First-principles data

[r²SCAN] Pb₃Cd₂S₂Se₃ (space group R3m) (remark: doubtful): electron effective mass = 0.21 m_e
[r2SCAN+rVV10] TaMnIrNi (space group Pmmm), on the lattice of VMnIrNi: magnetic moment = 0.67 μB/atom
[PET-OMat-S (machine-learned potential)] Hf2MgN (space group Cmcm): shear modulus (Hill average) = 63.00 GPa, Young's modulus (Hill average) = 157.4 GPa, Poisson's ratio (Hill average) = 0.249, longitudinal speed of sound in a polycrystal = 4.401 km/s, transverse speed of sound in a polycrystal = 2.544 km/s, elastic Debye temperature = 327.9 K
[PBEsol on HSE06 bands + spin-orbit coupling] 4H-silicon carbide: hole mobility at 300 K (in the basal plane) = 129.2 cm²/(V s), hole mobility at 300 K (along c) = 124.2 cm²/(V s), hole mobility at 300 K (in the strained plane, on average) = 126.7 cm²/(V s), hole mobility at 300 K (normal to the strained plane) = 129.2 cm²/(V s) [lab value: hole mobility 120 cm²/(V s) (4H, in the basal plane, 298 K), hole mobility 115 cm²/(V s) (4H, along c, 298 K, light doping, 1e14 cm-3), hole mobility 115 cm²/(V s) (4H)]
[HSE06] CuIn₃P₂S₂ (space group P4̄m2): bulk modulus = 68 GPa
[PET-OMat-S (machine-learned potential)] Ir₆Zn₃ZrAl₂ (space group Immm), +1.5% biaxial strain in the (100) plane (remark: without LO-TO splitting): highest zone-center phonon = 296 cm-1
[HSE06] MgZrNi2 (space group Fm-3m): calculated band gap = 0.00 eV
[SevenNet-0 (machine-learned potential)] Mo₂CGe (space group R3m): lowest optical phonon at the zone centre (negative if imaginary) = 97.55 cm⁻¹
[MVS] Ag₂CdGeS₂Se₂ (space group Fmm2) (remark: doubtful): hole mass (harmonic mean over directions) = 0.833 m_e
[r²SCAN] CuAuIn2 (space group P4/mmm), at 10 GPa: lowest optical phonon at the zone centre (negative if imaginary) = 72.99 cm⁻¹
[PBEsol] In3GaBi4 (space group I-42m): elastic constant C33 = 50.59 GPa, elastic constant C44 = 20.41 GPa, Poisson's ratio (Hill average) = 0.318, longitudinal speed of sound in a polycrystal = 2.844 km/s, transverse speed of sound in a polycrystal = 1.468 km/s, elastic Debye temperature = 147.8 K
[r2SCANh] Cu₂GaAlOSe₃ (space group P1), on the lattice of Cu2InAlOSe3: calculated band gap = 1.44 eV